First-principles data

A Ga atom (neighbours O at 1.78, 1.89 and 1.90 Å; H at 1.58 Å; nearest metal Zn at 3.07 Å; 1.58 Å from the defect) at an O vacancy holding one H (charge -1; as H on metal; the missing O was bonded to 1 In, 2 Ga and 1 Zn; nearest metals Ga at 1.8 Å, In at 2.5 Å, Ga at 2.5 Å, Zn at 2.7 Å and Zn at 2.9 Å) in amorphous InGaZnO4 of low density (5.53 g/cm³) was studied in r2SCAN meta-GGA (remark: not checked against measurements; a learned potential made the glass; it may ionize in a larger cell; metals trap two of the electrons, and in HSE06 such forms are almost never as stable as charge +1; includes a lasting rearrangement of the glass; without the cell's charged background, about 0.2 eV higher per unit of positive charge; with the core hole its sign may differ), where its initial-state contribution to the Ga 1s binding energy shift from the average over Ga atoms in the defect-free film equals -0.14 eV and its change in the atom's initial-state Ga 1s binding energy on introducing the defect equals -0.03 eV.
Within r2SCAN meta-GGA, a Ga atom (bonded to 5 O; 3.26 Å from the defect) at an O vacancy holding one H (charge -1; as H on metal; the missing O was bonded to 3 Ga; nearest metals Ga at 1.7 Å, Ga at 1.9 Å, Ga at 2.3 Å, Ga at 3.4 Å and Ga at 3.6 Å) in amorphous Ga2O3 (remark: not checked against measurements; a learned potential made the glass; metals trap two of the electrons, and in HSE06 such forms are almost never as stable as charge +1; without the cell's charged background, about 0.2 eV higher per unit of positive charge; with the core hole its sign may differ) is found to have an initial-state contribution to the Ga 1s binding energy shift from the average over Ga atoms in the defect-free film of 0.17 eV and a change in the atom's initial-state Ga 1s binding energy on introducing the defect of -0.13 eV.
Within r2SCAN meta-GGA, a Ga atom (bonded to 4 O; 3.79 Å from the defect) at an O vacancy (charge +2; the missing O was bonded to 2 In and 1 Zn; nearest metals In at 2.2 Å, In at 2.5 Å, Zn at 2.7 Å, Ga at 3.4 Å and Ga at 3.5 Å) in amorphous In-Ga-Zn oxide (In:Ga:Zn = 1:3:2) (remark: not checked against measurements; a learned potential made the glass; includes a lasting rearrangement of the glass; without the cell's charged background, about 0.2 eV higher per unit of positive charge; with the core hole its sign may differ) is found to have an initial-state contribution to the Ga 1s binding energy shift from the average over Ga atoms in the defect-free film of -0.03 eV and a change in the atom's initial-state Ga 1s binding energy on introducing the defect of 0.22 eV.
Within r2SCAN meta-GGA, a Ga atom (bonded to 4 O; 3.49 Å from the defect) at an O vacancy (charge +2; the missing O was bonded to 1 In and 2 Ga; nearest metals In at 1.8 Å, Ga at 1.9 Å, Ga at 2.2 Å, Ga at 3.5 Å and Zn at 3.7 Å) in amorphous In-Ga-Zn oxide (In:Ga:Zn = 1:2:1) (remark: not checked against measurements; a learned potential made the glass; includes a lasting rearrangement of the glass; without the cell's charged background, about 0.2 eV higher per unit of positive charge; with the core hole its sign may differ) is found to have an initial-state contribution to the Ga 1s binding energy shift from the average over Ga atoms in the defect-free film of -0.03 eV and a change in the atom's initial-state Ga 1s binding energy on introducing the defect of 0.10 eV.